Calculated properties

Crystal & Symmetry & System & experiment & Method & Calculated band gap [eV] \\
\hline
Al2CrTa3C2 & P3m1 & (0001) in-plane biaxial strain of +1% & - & LDA & 0.00 \\
CuAlSe2 (copper aluminium diselenide) & Pmm2 & - & CuAlSe2 (chalcopyrite, I-42d): band gap 2.65 eV (110 K, direct) & HSE06 & 1.92 \\